Computed values

Within PBEsol ΔSCF on r²SCAN+rVV10 geometries, a C atom (bonded to 2 H, C and Al; C-C 1.53 Å, C-Al 2.03 Å) of intact adsorbed AlEt3 on bare Co(0001) (coverage 1.19 per nm²) (remark: not checked against measurements; partly dissociated, with a bond stretched by over 18%; at best metastable, as a reacted form is lower) is found to have a core-level C 1s binding-energy shift (relative to C bonded to 2 H, C and Al in gaseous AlEt3, after adding the adsorbate-free surface's work function) of -1.10 eV. Ti diffusion along the Σ5 twist grain boundary on the (001) plane of fcc Rh was studied in r²SCAN (remark: this method missed its lab check; may depend on the cell's width), where its activation energy in the easiest direction minus the bulk value equals -1.77 eV and its difference between grain-boundary and bulk activation energies plus segregation energy (lowest-barrier direction) equals -1.93 eV. Within r²SCAN, beryllium on the silicon sublattice at the C-core 90° Shockley partial dislocation in silicon carbide (F-43m) (Burgers vector 1/6⟨112⟩, line along ⟨110⟩, glide plane (111), core structure: glide set, with the double-period reconstruction, one defect per 12.3 Å of line) (remark: this method missed its lab check in Si) is found to have an E_b to the dislocation (E_b > 0 attractive), E_F at midgap, q_core = 0, q_bulk = -1 of 1.07 eV, a segregation energy to the dislocation for charge state 0, sign chosen so that positive means attraction of 1.76 eV, a segregation energy to the dislocation for charge state -1, sign chosen so that positive means attraction of 1.12 eV and a segregation energy to the dislocation for charge state -2, sign chosen so that positive means attraction of 0.37 eV. Within PBE0-D3(BJ) on r²SCAN+rVV10 geometries, one CO2 molecule in borosilicate glass with four B to 15 Si (modelled as Si30B8O72) (at one cell's lowest site, centred 2.8 Å from the nearest atom of the undisturbed glass, closest contact C to O 2.84 Å) (remark: not checked against measurements; the glass is a bond-switching model) is found to have a ΔE_sol (free gas → dissolved state, negative if exothermic) of -0.45 eV. The reaction O-H* + Mn(MeCp)(CO)3 → O-Mn(CO)3* + MeCpH (first ligand exchange) on silanol-terminated SiO2(101) in the α-cristobalite structure, α_OH = 4.9 OH/nm² (single silanols only) (in-plane supercell area 1.63 nm²) was studied in transition-state theory on ωB97M-V//r²SCAN+rVV10 (remark: r2SCAN+rVV10 missed its lab check on barriers; a higher saddle may lie on the way; the products lie above the transition state), where its lg(k/s⁻¹), adsorbed state → TS, at 100 °C equals -17.0, its lg(k/s⁻¹), adsorbed state → TS, at 200 °C equals -10.6, its lg(k/s⁻¹), adsorbed state → TS, at 300 °C equals -6.4 and its lg(k/s⁻¹), adsorbed state → TS, at 400 °C equals -3.4. a regular Al–O bond near the Al2O3/As-terminated In0.5Ga0.5As(001) interface (1.0 Å into the amorphous Al2O3 from interface 1, the upper As-terminated (001) face of In0.5Ga0.5As against Al2O3, total charge 0, reaction: Al-O + NH3 → Al-NH2 + H-O) was studied in r²SCAN + transition-state theory with a kT/h prefactor (remark: one path at one site in one model; the bonds that change differ from those named; an end point may not be fully relaxed; the products have a lower arrangement; not checked against measurements), where its log10 of the backward rate constant in s⁻¹, including ZPE correction, at 125 °C equals 8.9 and its log10 of the backward rate constant in s⁻¹, including ZPE correction, at 400 °C equals 10.8. Within G0W0@ωB97X-D3(BJ)//ωB97X-D3(BJ), gaseous OsF5 (name: osmium pentafluoride) (remark: not checked against measurements) is found to have a binding energy of occupied level 13, counted from the highest, with levels of like energy grouped of 19.0 eV, a binding energy of occupied level 14, counted from the highest, with levels of like energy grouped of 19.3 eV, a binding energy of occupied level 15, counted from the highest, with levels of like energy grouped of 37.0 eV, a binding energy of occupied level 16, counted from the highest, with levels of like energy grouped of 37.8 eV and a binding energy of occupied level 17, counted from the highest, with levels of like energy grouped of 38.4 eV. Se_Si–Sb_Si in diamond cubic silicon (Fd-3m) (charge 0, spin 1/2, about C3v symmetry, nucleus: Si with 4 Si at 2.34 to 2.36 Å, 5.79 Å from the atom with the most spin, mean of 3 alike) was studied in HSE (remark: probably depends on the cell's size; the isotropic part lacks core polarization), where its isotropic hyperfine interaction with the ²⁹Si nucleus equals -20.2 MHz and its ²⁹Si anisotropic HFCC A_aniso (A∥ = A_iso + 2A_aniso) equals -0.43 MHz. Atomic site-swapping disorder in ruthenium aluminide (Pm-3m) (long-range order 0.51, with 1 for full order and 0 for random, initialized ferromagnetically, frozen ions, averaged over directions, 1/ρ = 1/ρ↑ + 1/ρ↓) was studied in PBEsol + Kubo-Greenwood (remark: not checked against measurements; spin mixing could raise it; relaxed without spin), where its ρ_res equals 227 μΩ·cm. a polar o-phase (Pca21) Hf0.5Zr0.5O2 (011) film with 8 layers of metal ions and vacuum on both sides (polar axis along c, alternating Hf and Zr planes, 1 HF adsorbed per 37 Å² surface cell on each side) was studied in r²SCAN+rVV10 (remark: not checked against measurements; the bare film is only metastable; it may have no barrier to the lower form; sensitive to the arrangement of H; only metastable), where its ionisation potential shift relative to the clean slab (measured from the bulk valence band maximum, averaged over the two faces) equals 1.73 eV. A Ga atom (with a share of the trapped electrons; neighbours O at 1.87, 1.94 and 1.98 Å; nearest metal In at 2.69 Å; 2.42 Å from the defect) at interstitial H (charge -1; as a hydroxyl; nearest metals Ga at 2.4 Å, Ga at 2.7 Å, Ga at 2.7 Å, Zn at 2.7 Å and Zn at 2.7 Å) in amorphous phase of In-Ga-Zn-O with 1:3:2 cation stoichiometry was studied in LAK on r²SCAN geometries (remark: such values missed their lab check; a learned potential made the glass; metals trap two of the electrons, and in HSE06 such forms are almost never as stable as charge +1; includes a lasting rearrangement of the glass), where its ⁷¹Ga quadrupole coupling constant (C_Q) equals -32.6 MHz and its asymmetry parameter η of the electric field gradient tensor equals 0.30. The band of the O-H stretch of hydrogen-bonded OH bonded to two Hf (the lower in wavenumber of 2 such; one mode per cell) at the reacting site after the step O-H* + MoF6 → O-MoF5* + HF on hydroxylated monoclinic HfO2(-111) with terminal and bridging OH densities of 2.3 and 2.3 nm⁻² respectively (1.3 nm² per periodic cell) was studied in GGA-PBEsol (remark: not checked against measurements; other bonds also changed, which the equation doesn't show; the product may have lower forms), where its IR intensity per cell from the dynamic dipole normal to the surface equals 40 km/mol. Within DD-PBE0 on HSE06 geometries, Li_Zn–Li_Zn in wurtzite zinc oxide (P63mc) (charge -1, spin 1/2, about C1 symmetry, nucleus: O with 3 Zn at 1.93 to 1.94 Å and 1 Li at 1.95 Å, 3.0 Å from the atom with the most spin) is found to have a Fermi contact hyperfine coupling a_iso of ¹⁷O of -6.55 MHz, an anisotropic part b of the ¹⁷O hyperfine interaction (A∥ = a_iso + 2b) of -6.46 MHz, a ¹⁷O C_Q of 2.55 MHz and an atomic spin population (Voronoi partitioning) of 0.036 electrons. Within r²SCAN on HSE06 geometries, V_N–O_N in boron nitride (F-43m) (charge +1, spin 1/2, about Cs symmetry, nucleus: N with 4 B at 1.54 to 1.56 Å, 2.54 Å from the atom with the most spin, mean of 2 alike) (remark: this charge is never the stable one; in a test radical the isotropic part was over 25% off the all-electron value) is found to have a ¹⁴N isotropic hyperfine coupling constant of 14.2 MHz and a ¹⁴N anisotropic hyperfine constant b (A∥ = a + 2b) of 2.09 MHz. An In atom (bonded to 6 O at 2.01 to 2.56 Å) in amorphous phase of In-Ga-Zn-O with 10:1:1 cation stoichiometry (melt-quench model no. 7, without defects) was studied in r²SCAN (remark: such values missed their lab check, which had only other elements; a learned potential made the glass), where its ¹¹⁵In quadrupole coupling C_Q (eQV_zz/h) equals -339 MHz and its asymmetry parameter η of the electric field gradient tensor equals 0.84. Si_Zr–Si_Zr in monoclinic zirconia (in the q = 0 charge state) was studied in r²SCAN (remark: such values missed their lab check), where its initial-state ΔBE(O 1s) vs. defect-free crystal (single atom at r = 4.9 Å from defect center) equals 0.33 eV. Within TASK, Ge on Ga's site with added H near the interface of Al2O3 on GaN(0001) (3.5 Å into the GaN from interface 1, the Ga face, (0001), of GaN against Al2O3) (remark: one site in one model; the passivant doesn't stay bonded at the defect; its depth differs with its charge; the same calculation in HSE06 missed its lab check) is found to have an ε(+2/0) − E_VBM, GaN of 2.49 eV. Within B3LYP-D4/C-PCM, the second transition state (TS2) in the mechanism by which H3PO4 cleaves the Si–O bond of Si(OH)3-OSiH3 (a cluster representing SiO2) in water (no further explicit waters, etchant at 1 mol/L, associative path; at this point: Si-O breaks) is found to have an internuclear distance of the scissile Si–O bond to the leaving group of 2.321 Å and a magnitude of the imaginary frequency ν‡ of 98 cm^-1. Within rev-vdW-DF2 on r²SCAN+rVV10 geometries, one H2 molecule on free-standing monolayer 1H-MoSe2 with a vacancy of one Mo and three of its Se neighbours (cut from the upper face) (remark: r2SCAN+rVV10 missed its lab check on the few such cases measured; the defect has reconstructed, with an atom moved to another site; the molecule can also react with the sheet) is found to have a physisorption adsorption energy at the upper-surface minimum, negative if favorable of -0.067 eV. H_i–Mg_In in ZB indium phosphide (defect charge 0, point group C3v) was studied in r²SCAN (remark: the cell may be too small), where its H-P bond distance at the defect in the 64-site cell with one k-point equals 1.410 Å, its Mg-H bond distance at the defect in the 64-site cell with one k-point equals 2.050 Å and its net spin magnetic moment equals 0 Bohr magnetons. the SiH2I2* → SiH2I* + I* step on Si-terminated TaSi2(10-12) at a N(CH3)2 precoverage of 3.9 nm⁻² (slab cell with a surface area of 1.53 nm²) was studied in RPBE//rev-vdW-DF2 (remark: the layer rearranges into a higher form than its reference, and a lower one may exist; any barrier to entering the layer is left out; only an estimate, as no saddle converged), where its energy of the activated complex relative to the reactant in the gas phase equals 2.58 eV. atomic fluorine occupying a subsurface interstice of silicon/titanium-terminated TiSi(210) (axes b < c < a, the most weakly bound atom of an adsorbed layer of 10.3 F atoms/nm² (10 per cell), with the others left on the surface, most stable site 2.15 to 4.3 Å deep) was studied in RPBE on rescaled rev-vdW-DF2 geometries (remark: the same calculation in rev-vdW-DF2 missed its lab check on pure metals; reference state: metastable, as a structure with a displaced host atom lies lower), where its energy relative to the F adatom equals 2.47 eV. An In atom (bonded to 6 O at 2.13 to 2.26 Å) in In-Zn-O in the amorphous phase (In:Zn at. ratio 1:3) (melt-quench model no. 5, without defects) was studied in r²SCAN (remark: such values missed their lab check, which had only other elements; a learned potential made the glass), where its ¹¹⁵In quadrupole coupling C_Q (eQV_zz/h) equals -153 MHz and its asymmetry parameter η of the electric field gradient tensor equals 0.78. Al(CH3CH(CH2)CH3)3* → Al(CH3CH(CH2)CH3)2* + CH3CH(CH2)CH3* on Al/Ni-terminated NiAl(110) with 7.3 CO nm⁻² preadsorbed (slab cell with a surface area of 1.64 nm²) was studied in harmonic transition-state theory on RPBE//rev-vdW-DF2 (remark: it may split as it lands; the barrier may be far too high, as the top wasn't joined to the reactant; no saddle, as the path falls straight to the products; may be too fast, as any rise to the separated fragments isn't counted; the reactant is unbound in this method, so this means little), where its decadic logarithm of the forward rate coefficient in s⁻¹ at 200 °C equals -5.9, its decadic logarithm of the forward rate coefficient in s⁻¹ at 300 °C equals -2.9 and its decadic logarithm of the forward rate coefficient in s⁻¹ at 400 °C equals -0.9.